DFT results

Calculations on Li2Rh5Zn2Ga (R-3m) with r2SCAN meta-GGA yield a density ρ of 9.37 g/cc, an energy above the convex hull of competing phases of 40 meV/atom, an atomization energy per atom of 4.00 eV atom⁻¹ and a total density of states (TDOS) at E_F of 0.73 per eV per atom. With r²SCAN+rVV10, we obtain for rubidium tetrabromopalladate (Rb2PdBr4) (P4/mmm) a density ρ of 3.94 g/cc, an energy above the convex hull of competing phases of -3 meV/atom and an atomization energy per atom of 3.05 eV atom⁻¹. With r²SCAN+rVV10, we obtain for CsYRh2Te6 (P-31m) a density ρ of 5.65 g/cc, an energy above the convex hull of competing phases of 147 meV/atom, an atomization energy per atom of 3.99 eV atom⁻¹ and a total density of states (TDOS) at E_F of 0.37 per eV per atom. With DFT (PBE), we obtain for La2ScAlO6 (Fm-3m) a density ρ of 6.08 g/cc, an energy above the convex hull of competing phases of 78 meV/atom and an atomization energy per atom of 6.79 eV atom⁻¹. Calculations on K4PbO4 (P-1) with r2SCAN meta-GGA yield a density ρ of 3.79 g/cc, an energy above the convex hull of competing phases of -62 meV/atom and an atomization energy per atom of 3.36 eV atom⁻¹. Calculations on Au2HfCl4F2 (Fmmm) with r2SCAN meta-GGA yield a density ρ of 5.42 g/cc, an energy above the convex hull of competing phases of 47 meV/atom and an atomization energy per atom of 4.05 eV atom⁻¹. Calculations on c-sodium tetraselenophosphate with r²SCAN+rVV10 yield a density ρ of 3.64 g/cc and an atomization energy per atom of 3.12 eV atom⁻¹. With DFT (PBE), we obtain for Dy2Pt2In (P4/mbm) a density ρ of 12.39 g/cc, an energy above the convex hull of competing phases of 21 meV/atom and a total density of states (TDOS) at E_F of 0.61 per eV per atom. Calculations on V5O4(PO4)2 (P1) with r2SCAN meta-GGA yield a density ρ of 4.33 g/cc, an energy above the convex hull of competing phases of 27 meV/atom and an atomization energy per atom of 5.93 eV atom⁻¹. Calculations on FeRuO4 (I41md) with r²SCAN+U yield a density ρ of 5.81 g/cc. Calculations on CaAgSn (P-6m2) with r2SCAN meta-GGA yield a density ρ of 6.01 g/cc, an energy above the convex hull of competing phases of -39 meV/atom, an atomization energy per atom of 3.30 eV atom⁻¹ and a total density of states (TDOS) at E_F of 0.22 per eV per atom. Calculations on Lu2HfO5 (C2/c) with r2SCAN meta-GGA yield a density ρ of 9.32 g/cc, an energy above the convex hull of competing phases of 55 meV/atom and an atomization energy per atom of 7.45 eV atom⁻¹.